Calculated properties

| Compound | Symmetry | Theory | Result | experiment |
|---|---|---|---|---|
| monoclinic KVO3 (potassium metavanadate) | C2/c, No. 15 | r2SCAN meta-GGA | crystallographic density D_x 3.06 g/cm^3; formation energy ΔE_cp relative to the most competing phases 125 meV per atom; E_coh 5.23 eV atom⁻¹ | KVO3 (orthorhombic, Pbcm): density = 2.848 g/cm³ (calculated from measured cell, X-ray density) |
| hexagonal CuMn2PSe | P-6m2, No. 187 | r2SCAN meta-GGA | magnetic moment 0.00 Bohr magnetons per atom | - |